Simulation summary

PBE+SOC gives Heusler ZrCu2Al a density of states within about 0.2 eV of the Fermi level of 0.323 states/eV per atom and a mean Fermi velocity of 7.008 10⁵ m/s.
GGA-PBE gives orthorhombic Cu6InBi (Pmm2) ((001) in-plane biaxial strain of +3.6%, no out-of-plane cell relaxation) a density of states within about 0.2 eV of the Fermi level of 0.309 states/eV per atom, an energy relative to the unstrained cell of 22.47 meV/atom and a mean in-plane stress, positive in tension of 6.092 GPa.
GGA-PBEsol predicts that trigonal CoNi2Si6 (P-3m1) (-1.5% equibiaxial strain in (0001)) has a density of states within about 0.2 eV of the Fermi level of 0.147 states/eV per atom, an energy relative to the unstrained cell of 6.655 meV/atom and a mean in-plane stress, positive in tension of -6.124 GPa.
GGA-PBEsol gives cubic W3SnC (Pm-3m) (lattice parameters set to Mn3SnC values) a density of states within about 0.2 eV of the Fermi level of 0.427 states/eV per atom.
r2SCAN meta-GGA gives hcp Y (P63/mmc) (+2.4% biaxial strain in the (0001) plane, other dimensions held) a density of states within about 0.2 eV of the Fermi level of 1.886 states/eV per atom, a mean Fermi velocity of 2.813 10⁵ m/s, an energy relative to the unstrained cell of 11.93 meV/atom and a mean in-plane stress, positive in tension of 2.347 GPa.
GGA-PBE gives Pb2TiTaO6 (I4/m) a density of states within about 0.2 eV of the Fermi level of 0.319 states/eV per atom.
r2SCAN meta-GGA predicts that orthorhombic Ca2Mg2HfScGe4 (Amm2) (+1.6% equibiaxial strain in (001)) has a density of states within about 0.2 eV of the Fermi level of 0.322 states/eV per atom.
GGA-PBEsol predicts that hexagonal Nb2RuC (P63/mmc) has a density of states within about 0.2 eV of the Fermi level of 0.641 states/eV per atom.
LAK predicts that rhombohedral PbSiGe2 (R3m) (uniaxial strain ε = +2.4% along [0001]) has a density of states within about 0.2 eV of the Fermi level of 0.137 states/eV per atom.
PW91 gives hexagonal ScV2N2Br (P-6m2) (+4.5% [1-100] uniaxial strain, lateral dimensions fixed) a density of states within about 0.2 eV of the Fermi level of 0.869 states/eV per atom, an energy relative to the unstrained cell of 20.04 meV/atom and a uniaxial stress, positive in tension of 10.14 GPa.
MS2 gives A15 V3Sb a density of states within about 0.2 eV of the Fermi level of 0.483 states/eV per atom.
DFT-LDA gives A15 Mo3Si ([110], [001] shear strain component = +1.5%) (remark: doubtful) a density of states within about 0.2 eV of the Fermi level of 0.488 states/eV per atom.
GGA-PBE predicts that hexagonal HfRhGe (P-62m) (uniaxial strain ε = +2% along [0001]) has a density of states within about 0.2 eV of the Fermi level of 0.621 states/eV per atom, an energy relative to the unstrained cell of 2.466 meV/atom and a uniaxial stress, positive in tension of 2.492 GPa.
GGA-PBEsol gives an atomically thin sheet of CdSiSeTe2 (remark: doubtful) a density of states within about 0.2 eV of the Fermi level of 0.359 states/eV per atom.
PBE+D3(BJ) gives hexagonal ordered Ti0.5Zr0.5S2 (P-6m2) (lattice parameters set to TiMoS4 values) (remark: doubtful) a density of states within about 0.2 eV of the Fermi level of 0.187 states/eV per atom.
GGA-PBEsol gives tetragonal ZrCu (P4/nmm) a density of states within about 0.2 eV of the Fermi level of 0.587 states/eV per atom and a mean Fermi velocity of 4.963 10⁵ m/s.